Simulation summary

In-Ga-Zn oxide (amorphous, 2:1:2 metal atomic ratio), O atom (of a hydroxyl; neighbours Ga at 1.98 Å (which has 4 O), In at 2.24 Å (5 O), In at 2.31 Å (6 O); H at 1.031 Å; 1.03 Å from the defect) at interstitial H (charge +1; as a hydroxyl; nearest metals In at 2.6 Å, In at 2.7 Å, Ga at 2.7 Å, In at 2.8 Å and In at 3.0 Å) by LAK ΔSCF on r²SCAN geometries (remark: a learned potential made the glass; without the cell's charged background, about 0.2 eV higher per unit of positive charge) => O 1s binding energy relative to the average for oxygen in the defect-free film 1.36 eV
ZrO$_{2}$/SiO$_{2}$/Si(001), O atom (bonded to 1 H at 0.99 Å and 2 Si at 1.79 to 1.80 Å; bonded to the added H; at the Si/SiO2 interface at the channel's upper face) at interstitial H (charge +1; 1.0 Å into the amorphous SiO2 from the Si/SiO2 interface at the channel's upper face) in a stack by PBEsol ΔSCF on HSE06 geometries (remark: atoms' shifts narrowly missed their lab check; one small model of the interface) => O 1s core-level shift relative to the same atom in the defect-free structure 2.57 eV, O 1s core-level shift in the initial-state approximation, with respect to the same atom in the absence of the defect 2.30 eV, final-state contribution to the O 1s core-level shift relative to the same atom without the defect 0.27 eV
hydroxylated α-Al2O3(1-102), with 4.1 terminal OH and 4.1 bridging OH per nm², O atom (bonded to H and C, and to Al of the surface; donating an H bond to O) of intact adsorbed acetic acid, coverage 0.82 per nm² by r²SCAN ΔSCF on r²SCAN+rVV10 geometries (remark: not checked against measurements; a bond of the surface opens) => O 1s binding energy shift relative to O bonded to H and C in gas-phase AcOH -2.43 eV, initial-state O 1s binding-energy shift referenced to O with H and C neighbors in gas-phase AcOH -0.58 eV, O 1s CLS final-state component relative to gas-phase AcOH O bound to H and C -1.85 eV
GaN(10$\bar{1}$0) with 1 ML of NH$_{2}$ on Ga and 1 ML of H on N (1 ML = one per top-layer atom of that element), O atom (in C2H3O2, which has no bond to the surface; bonded to C; accepting 2 H bonds from N; one of 2 alike) of reacted acetic acid (split into C2H3O2 (with no bond to the surface) and H (on N)), coverage 1.01 per nm² by PBEsol ΔSCF on r²SCAN+rVV10 geometries (remark: not checked against measurements; other products may be lower) => O 1s XPS chemical shift referenced to the O atom bonded to C in the free AcOH molecule -3.25 eV
amorphous In-Ga-Zn oxide (In:Ga:Zn = 5:1:6), O atom (neighbours Zn at 1.87 Å (which has 4 O), In at 2.04 Å (5 O), In at 2.16 Å (6 O); 2.88 Å from the defect) at an O vacancy holding one H (charge -1; as H on metal; the missing O was bonded to 3 In and 1 Ga; nearest metals In at 2.2 Å, In at 2.6 Å, Ga at 2.7 Å, In at 2.8 Å and In at 3.3 Å) by LAK ΔSCF on r²SCAN geometries (remark: not checked against measurements; a learned potential made the glass; it may ionize in a larger cell; metals trap two of the electrons, and in HSE06 such forms are almost never as stable as charge +1; without the cell's charged background, about 0.2 eV higher per unit of positive charge) => O 1s binding energy relative to the average for oxygen in the defect-free film -1.13 eV
amorphous In-Zn oxide (In:Zn = 2:1), O atom (neighbours In at 2.09 Å (which has 6 O), In at 2.14 Å (5 O), In at 2.22 Å (5 O); 2.62 Å from the defect) at interstitial H (charge -1; as H on metal; nearest metals Zn at 1.7 Å, In at 2.0 Å, Zn at 2.5 Å, In at 3.1 Å and In at 3.3 Å) by r²SCAN ΔSCF (remark: not checked against measurements; a learned potential made the glass; usually not the lowest form at this charge; includes a lasting rearrangement of the glass; without the cell's charged background, about 0.2 eV higher per unit of positive charge) => O 1s binding energy relative to the average for oxygen in the defect-free film -0.71 eV
SiO$_{2}$/strained-Si$_{0.75}$Ge$_{0.25}$(110) (in-plane lattice constant of Si), O atom (bonded to 1 B at 1.35 Å and 1 Si at 1.60 Å with an angle of 151°; bonded to the added B; 4.2 Å into the amorphous SiO2 from the interface) at a Si dangling bond (backed by three O) with B in place of the Si (charge 0; 4.1 Å into the amorphous SiO2 from the interface) in a stack by r²SCAN ΔSCF on HSE06 geometries (remark: atoms' shifts narrowly missed their lab check; one small model of the interface) => O 1s chemical shift from the average binding energy in the bulk-like region of the amorphous SiO$_{2}$ in the absence of the defect 0.02 eV
In-Ga-Zn oxide (amorphous, 1:3:2 metal atomic ratio), O atom (of a hydroxyl; neighbours Ga at 1.83 Å (which has 4 O), Zn at 1.92 Å (4 O); H at 0.981 Å; 0.98 Å from the defect) at interstitial H (charge +1; as a hydroxyl; nearest metals Ga at 2.4 Å, Zn at 2.6 Å, Ga at 2.7 Å, Ga at 2.9 Å and Zn at 3.0 Å) by r²SCAN ΔSCF (remark: a learned potential made the glass; without the cell's charged background, about 0.2 eV higher per unit of positive charge) => O 1s binding energy relative to the average for oxygen in the defect-free film 1.70 eV
amorphous indium gallium oxide with an atomic In:Ga ratio of 1:5, O atom (neighbours Ga at 1.85 Å (which has 4 O), Ga at 1.86 Å (4 O), In at 2.18 Å (6 O)), defect-free, quenched sample 6 by LAK ΔSCF on r²SCAN geometries (remark: not checked against measurements; a learned potential made the glass) => O 1s binding energy relative to the average for oxygen in the defect-free film -0.35 eV
SiO$_{2}$ film on the Si(001) substrate, O atom (bonded to 2 Si at 1.60 to 1.66 Å with an angle of 136°; 3.3 Å from the defect's centre; 0.6 Å into the Si from the interface) at a Si dangling bond (backed by three Si, a model of the Pb1 centre) with P in place of the Si (charge 0; 0.6 Å into the Si from the interface) in a stack by r²SCAN ΔSCF on HSE06 geometries (remark: atoms' shifts narrowly missed their lab check; one small model of the interface) => O 1s core-level shift relative to the same atom in the defect-free structure 0.07 eV
amorphous In-Ga-Zn oxide (In:Ga:Zn = 1:2:1), O atom (of those within 4 Å) whose 1s level changes most at interstitial H (charge -1) by r²SCAN ΔSCF (remark: not checked against measurements; a learned potential made the glass; without the cell's charged background, about 0.2 eV higher per unit of positive charge; most sites include a lasting rearrangement of the glass; most sites probably have a lower form) => O 1s BE shift vs. the defect-free film's O mean (average of 31 sites) -0.23 eV, O 1s chemical shift with respect to the average O 1s binding energy in the defect-free film, lowest of 31 sites -0.85 eV, XPS binding-energy shift of O 1s from the oxygen average in the defect-free film (highest value among 31 sites) 0.75 eV, chemical shift of the O 1s binding energy with respect to its average in the defect-free film, averaged over the 6 O atoms bound to 2 Ga and 1 Zn -0.38 eV, chemical shift of the O 1s binding energy with respect to its average in the defect-free film, averaged over the 4 O atoms bound to 1 In and 2 Ga -0.49 eV, mean shift in O 1s core-electron binding energy (ΔCEBE) across the 4 sites whose first coordination shell is 1 In, 2 Ga and 1 Zn, measured from the O average in the defect-free film 0.01 eV
SiO2 on 4H-SiC(11-20), O atom (bonded to 2 Si at 1.64 to 1.65 Å with an angle of 139°; 2.1 Å from the defect's centre; 1.1 Å into the amorphous SiO2 from the interface) at a Si vacancy (charge -2; 0.7 Å into the 4H-SiC from the interface) in a stack by r²SCAN ΔSCF on HSE06 geometries (remark: atoms' shifts narrowly missed their lab check; one small model of the interface; atoms move off their sites; not converged with the cell's size) => O 1s core-level shift relative to the same atom in the defect-free structure -0.94 eV
all-amorphous HfO$_{2}$-on-Al$_{2}$O$_{3}$ stack, O atom (bonded to 2 Al at 1.78 to 1.79 Å and 1 Hf at 2.04 Å; 3.3 Å from the defect's centre; 1.0 Å into the amorphous Al2O3 from the interface) at interstitial H (charge +1; 0.6 Å into the amorphous HfO2 from the interface) in a stack by r²SCAN ΔSCF on HSE06 geometries (remark: atoms' shifts narrowly missed their lab check; one small model of the interface; includes a wider rearrangement of the stack) => O 1s chemical shift from the average binding energy in the bulk-like region of the amorphous Al$_{2}$O$_{3}$ in the absence of the defect 0.79 eV
amorphous In-Zn oxide (In:Zn = 1:2), O atom (of a hydroxyl; neighbours Zn at 2.07 Å (which has 5 O), Zn at 2.13 Å (4 O), In at 2.36 Å (6 O); H at 0.968 Å; 0.97 Å from the defect) at interstitial H (charge +1; as a hydroxyl; nearest metals Zn at 2.5 Å, Zn at 2.5 Å, Zn at 2.7 Å, Zn at 2.7 Å and In at 2.8 Å) by HSE06 ΔSCF on r²SCAN geometries (remark: a learned potential made the glass; without the cell's charged background, about 0.2 eV higher per unit of positive charge) => O 1s binding energy relative to the average for oxygen in the defect-free film 1.43 eV
heterostructure of Al$_{2}$O$_{3}$ on 4H-SiC with (0001) substrate orientation, O atom (bonded to 4 Al at 1.88 to 2.02 Å; 4.5 Å from the defect's centre; 2.8 Å into the amorphous Al2O3 from the interface at the Si face (0001) of 4H-SiC) at interstitial H (charge +1; 1.2 Å into the amorphous Al2O3 from the interface at the Si face (0001) of 4H-SiC) in a stack by r²SCAN ΔSCF on HSE06 geometries (remark: atoms' shifts narrowly missed their lab check; one small model of the interface) => O 1s core-level shift relative to the same atom in the defect-free structure 0.28 eV
HfO$_{2}$/SiO$_{2}$/strained-Si$_{0.5}$Ge$_{0.5}$(001) stack (Si in-plane lattice parameter), O atom (bonded to 2 Si at 1.65 to 1.66 Å with an angle of 139°; 2.3 Å from the defect's centre; 0.1 Å into the Si0.5Ge0.5 from the Si0.5Ge0.5/SiO2 interface at the channel's upper face) at a Si dangling bond (backed by one Ge, one O and one Si) with added Cl (charge 0; 0.2 Å into the Si0.5Ge0.5 from the Si0.5Ge0.5/SiO2 interface at the channel's upper face) in a stack by PBEsol ΔSCF on HSE06 geometries (remark: atoms' shifts narrowly missed their lab check; one small model of the interface; the alloy is an ordered stand-in) => O 1s core-level shift relative to the same atom in the defect-free structure 0.14 eV, O 1s core-level shift in the initial-state approximation, with respect to the same atom in the absence of the defect 0.19 eV, final-state contribution to the O 1s core-level shift relative to the same atom without the defect -0.05 eV
In-Ga-Zn oxide (amorphous, 2:1:1 metal atomic ratio), O atom (of those within 4 Å) whose 1s level changes most at an O vacancy holding one H (charge -1; with two electrons trapped on metals) by LAK ΔSCF on r²SCAN geometries (remark: not checked against measurements; a learned potential made the glass; without the cell's charged background, about 0.2 eV higher per unit of positive charge; most sites may ionize in a larger cell; some sites aren't minima in HSE06; some sites include a lasting rearrangement of the glass; most sites are probably less stable than at charge +1) => O 1s BE shift vs. the defect-free film's O mean (average of 34 sites) -0.27 eV, O 1s chemical shift with respect to the average O 1s binding energy in the defect-free film, lowest of 34 sites -1.02 eV, XPS binding-energy shift of O 1s from the oxygen average in the defect-free film (highest value among 34 sites) 0.58 eV, chemical shift of the O 1s binding energy with respect to its average in the defect-free film, averaged over the 6 O atoms bound to 2 In and 1 Ga -0.05 eV, chemical shift of the O 1s binding energy with respect to its average in the defect-free film, averaged over the 3 O atoms bound to 2 In and 1 Zn -0.83 eV, O 1s XPS binding-energy shift from the element's average in the defect-free film (mean over the 5 sites 3-fold coordinated by In) -0.75 eV
pristine rhodium (111) substrate, O atom (bonded to N) of intact adsorbed Co(CO)3(NO), coverage 1.01 per nm² by RPBE ΔSCF on r²SCAN+rVV10 geometries (remark: not checked against measurements; at best metastable, as a reacted form is lower; a charge-transfer final state, so the main line may lie higher) => BE(O 1s) + Φ(adsorbate-free surface) − BE(O 1s, O bonded to N in Co(CO)$_{3}$(NO) gas) -2.44 eV
MgO in Fm-3m, Sc on Mg's site next to interstitial H, charge 0, atom: O with 5 Mg at 2.10 to 2.14 Å and 1 Sc at 2.19 Å, 2.2 Å from the defect by r²SCAN ΔSCF (remark: such values missed their lab check) => O 1s core-electron binding energy shift (ΔCEBE) relative to the pristine lattice 0.07 eV, initial-state contribution to the O 1s core-level shift relative to the perfect crystal 0.27 eV, ΔE$_{B}$(O 1s) due to final-state effects (vs. the pristine host) -0.20 eV
amorphous indium gallium oxide with an atomic In:Ga ratio of 2:1, O atom (neighbours Ga at 1.88 Å (which has 4 O), In at 2.13 Å (5 O), In at 2.23 Å (5 O), In at 2.53 Å (6 O); 1.82 Å from the defect) at an O vacancy (charge +2; the missing O was bonded to 1 In and 2 Ga; nearest metals Ga at 2.1 Å, Ga at 2.2 Å, In at 2.3 Å, Ga at 3.2 Å and In at 3.5 Å) by LAK ΔSCF on r²SCAN geometries (remark: not checked against measurements; a learned potential made the glass; without the cell's charged background, about 0.2 eV higher per unit of positive charge) => O 1s binding energy relative to the average for oxygen in the defect-free film 0.45 eV
amorphous In-Ga-Zn oxide (In:Ga:Zn = 2:1:3), O atom (neighbours Ga at 1.89 Å (which has 4 O), Zn at 1.96 Å (4 O), Zn at 2.07 Å (4 O), In at 2.38 Å (3 O); 3.18 Å from the defect) at an O vacancy (charge 0; the missing O was bonded to 2 In and 2 Zn; nearest metals In at 1.6 Å, Zn at 1.8 Å, In at 2.3 Å, Zn at 2.5 Å and Zn at 3.4 Å) by LAK ΔSCF on r²SCAN geometries (remark: not checked against measurements; a learned potential made the glass) => O 1s binding energy relative to the average for oxygen in the defect-free film -0.01 eV
amorphous In-Ga-Zn oxide (In:Ga:Zn = 2:3:1), O atom (neighbours Ga at 1.87 Å (which has 4 O), Zn at 2.06 Å (5 O), In at 2.15 Å (4 O), Zn at 2.34 Å (3 O); 2.36 Å from the defect) at an O vacancy with one H 2.9 Å away (charge -1; as H on metal; the missing O was bonded to 2 In and 2 Ga; the metals nearest to the vacant site are Zn at 0.9 Å, In at 2.2 Å, In at 2.4 Å, Ga at 2.6 Å and Zn at 3.4 Å) by r²SCAN ΔSCF (remark: not checked against measurements; a learned potential made the glass; metals trap two of the electrons, and in HSE06 such forms are almost never as stable as charge +1; without the cell's charged background, about 0.2 eV higher per unit of positive charge) => O 1s binding energy relative to the average for oxygen in the defect-free film 0.07 eV
hydroxylated anatase TiO$_{2}$(001) at a terminal OH coverage of 4.7 nm⁻², O atom (bonded to Mo) of intact adsorbed MoO2Cl2, coverage 0.78 per nm² by HSE06 ΔSCF on r²SCAN+rVV10 geometries (remark: not checked against measurements; the real surface's full reconstruction is left out) => O 1s XPS chemical shift referenced to the O atom bonded to Mo in the free MoO$_{2}$Cl$_{2}$ molecule -1.14 eV
all-amorphous Al$_{2}$O$_{3}$-on-InGa$_{3}$Zn$_{2}$O$_{8}$ stack, O atom (bonded to 3 Al at 1.78 to 1.83 Å; 4.1 Å from the defect's centre; 2.2 Å into the amorphous Al2O3 from the interface) at Sn on Ga's site with added H (charge 0; 1.1 Å into the amorphous InGa3Zn2O8 from the interface) in a stack by HSE06 ΔSCF (remark: atoms' shifts narrowly missed their lab check; one small model of the interface) => O 1s chemical shift from the average binding energy in the bulk-like region of the amorphous Al$_{2}$O$_{3}$ in the absence of the defect 0.21 eV